First-principles data

Formula  System  Method  Remark  E_TS − E_IS, with the adsorbed reactant as initial state [eV]
reaction Al(acac)(CH3)* → Al(CH3)* + acac* on Mo(321)  acac: acetylacetonate  RPBE//rev-vdW-DF2  -  1.45
the reaction CH3CH2CH2CH* → CH3CH2CH2C* + H* on Ru(10-11)  -  optB88-vdW//rev-vdW-DF2  the same calculation in rev-vdW-DF2 missed its lab check  0.22